First-principles data

When K2Li2SrP2 (R-3m) (-3% biaxial strain in the (0001) plane, other dimensions held) is calculated with r2SCAN (remark: doubtful: a control may not isolate what it is meant to, or may not be quite as described), the elastic strain energy is 10.34 meV atom⁻¹ and the average in-plane normal stress (+ tensile, − compressive) is -1.782 GPa.
When BiAgBa (P63/mmc, #194) ((11-20) biaxial strain, ε = +1.5%) is calculated with MACE-MPA-0 (machine-learned potential), the elastic strain energy is 2.526 meV atom⁻¹ and the average in-plane normal stress (+ tensile, − compressive) is 0.779 GPa.